Calculated properties

The reaction O-SiHCl2* + NH3 → O-SiHCl(NH2)* + HCl (co-reactant's ligand exchange; following O-H* + SiHCl3 → O-SiHCl2* + HCl; the grafted Si is bonded to one O of the surface) on alpha-cristobalite SiO2 (101) surface, single silanol coverage 4.9 /nm² (1.63 nm² supercell) was studied in rev-vdW-DF2//r²SCAN+rVV10 (remark: r2SCAN+rVV10 missed its lab check on barriers), where its activation energy from the adsorbed state equals 0.43 eV, its TS energy vs. separated reactants equals -0.21 eV, its reverse barrier (from the adsorbed state) equals 0.32 eV and its effective energy barrier including the desorption step (largest climb from any state to any later state) equals 0.81 eV.

Within r²SCAN+rVV10, the reaction SiCl4(g) → SiCl3* + Cl* (dissociative adsorption) at the two atoms of one dimer (bare Si and bare Si) on hydrogen-passivated (2×1) reconstruction of the silicon (001) surface, outside the reaction site (2.36 nm² supercell) (remark: this method missed its lab check on barriers) is found to have an activation energy from the adsorbed state of 0.34 eV, a TS energy vs. separated reactants of -0.03 eV, a barrier for the reverse reaction of 2.57 eV and an overall activation energy, largest rise from any state to a later one of 0.34 eV.

The reaction SiCl3* + H* → SiCl2* + HCl(g) (elimination from an adsorbed fragment; the group's Cl leaves with the other site's H, and its Si atom bonds to that site) at neighbouring atoms of two dimers in one row (Ge-SiCl3 and Ge-H) on otherwise H-covered Si(001)-2×1 (2.36 nm² cell) was studied in RPBE//r²SCAN+rVV10 (remark: not checked against measurements), where its activation energy barrier (E_a) equals 2.49 eV and its E_a,rev (from adsorbed products) equals 1.00 eV.

The reaction N-H* + AlCl3 → N-AlCl2* + HCl on amorphous Si3N4 with surface densities of 4.3 NH2 and 4.3 NH per nm² (surface cell area 1.16 nm²) was studied in HSE06-D3(BJ)//r²SCAN+rVV10 (remark: r2SCAN+rVV10 missed its lab check on barriers; its edge-sharing tetrahedra may be unusually reactive; one patch of a glass that a learned potential made; the slab has a lower form), where its activation barrier from the adsorbed state equals 1.12 eV and its apparent activation energy relative to the separated reactants equals -1.62 eV.